Simulation summary

1. orthorhombic chromium monoboride (111) with a B2 thorium monotelluride (110) overlayer: r2SCAN+rVV10 W_sep 2.56 J m⁻², shortest nearest-neighbor distance across the interface 2.46 angstrom, V_CPD -2.46 eV
2. F-43m InP(110) on F-43m TiPtSn(110): r2SCAN+rVV10 W_sep 2.37 J m⁻², shortest nearest-neighbor distance across the interface 2.55 angstrom, interface dipole -0.233 eV